1. MgO (magnesia), copper incorporated on the magnesium sublattice, charge +1, spin 1, about Oh symmetry, nucleus: Mg with 6 O at 2.08 to 2.11 Å, 2.98 Å from the atom with the most spin, mean of 12 alike: r²SCAN on HSE06 geometries (remark: the sign means little, as η is near 1) ²⁵Mg quadrupolar coupling constant CQ -1.00 MHz